Computed values

compound, symmetry, system, functional, remark, result, expt.
orthorhombic InAl₃As₄, Pmm2, "point defect Pb_In, 1 of 4 replaced", TASK, -, calculated largest energy gap near the Fermi level 0.990 eV; calculated HOMO-LUMO gap 0.000 eV, -
Zr2TiN2, C2/m, -, r²SCAN, -, cell parameter a 10.16 Å; b lattice parameter 4.682 Å; unit-cell parameter c 6.215 Å; mass density 6.358 g/cm3; mean NN distance 2.117 Å; angle between the a and c axes of the conventional cell 114.2 degrees, -
tetragonal Ti₂Ta₂Co, I4/mmm, "point defect v_Ta⁰, simulation box of 25 atoms", GGA-PBEsol, -, mean radial shift ⟨Δr⟩ of the defect's first neighbours (negative if inward) -0.025 Å; largest displacement magnitude among host-lattice atoms 0.177 Å, -
tetragonal Fe₄Pt₄Ni, I4/mmm, "(100) facet, slab thickness = 16.1 Å", LDA, -, density of states N(E) averaged over approximately EF ± 0.2 eV 1.105 states/eV per atom; degree of spin polarisation around EF -51.02 %; max. atomic spin moment ms 2.994 μ_B, -
orthorhombic SrMgSn, Pnma, "(100) facet, slab thickness = 4.0 Å", r2SCAN+rVV10, doubtful: it includes the strain energy of another functional's geometry, surface energy σ 0.95 J/m^2, -
tetragonal Ca₃Ga₂O₆, I4/mmm, "(101) facet, slab thickness = 3.7 Å", GGA-PBEsol, -, surface energy σ 0.84 J/m^2, -
Cr3Si4, I4/mmm, "(110) surface, 6.4 Å film", mBEEF, -, density of states N(E) averaged over approximately EF ± 0.2 eV 0.472 states/eV per atom, -
monoclinic RbGaP, C2/m, -, SevenNet-l3i5 (machine-learned potential), -, cell volume per atom 27.4 Å³/atom, -
hexagonal Ti₄GeN₃, P6₃/mmc, -, HSE, -, formation energy from the elements -1.56 eV per atom, -
V2IrC, P63/mmc, "neutral Ir vacancy, 32-atom cell", GGA-PBEsol, -, density of states N(E) averaged over approximately EF ± 0.4 eV 0.676 states/eV per atom, -
rhombohedral Zr₃N, R-3c, "(10-10) facet, slab thickness = 8.1 Å", HSEsol, -, work function 3.07 eV, -
La8SiSb5, I-4, "neutral N interstitial, 28-atom cell", r2SCAN+SOC, -, density of states N(E) averaged over approximately EF ± 0.4 eV 0.765 states/eV per atom, -
Ga2AsSb, I-42d, "(110) surface, 8.4 Å film", GW (G0W0@r2SCAN), -, calculated Eg (direct) 2.081 eV, "bulk GaAs0.5Sb0.5 (alloy, F-43m): band gap 0.81 eV"
monoclinic La₅Ag₄, C2/m, "(010) facet, slab thickness = 6.0 Å", r²SCAN, -, mean NN distance 3.027 Å; extent of the slab's atomic coordinates along the surface normal 4.294 Å; minimum nearest-neighbour distance 2.877 Å, -
triclinic Ge₃PO₄F₃, P1, -, GGA-PBEsol, -, cell parameter a 4.565 Å; b lattice parameter 6.872 Å; unit-cell parameter c 6.951 Å, -
hexagonal MgMn₅Se₆, P-62m, -, HSE, -, calculated band-gap energy 1.64 eV, -